Computed values

crystal, symmetry, system, method, result
tetragonal Fe5Co3Pt2(101) slab, "P4/mmm, No. 123", 10.8 Å thick film, DFT-HSE06, net magnetic moment 2.22 μB per atom
tetragonal SrMgIn3(100) slab, "I-4m2, No. 119", 9.3 Å thick film, HISS, calculated band gap 0.00 eV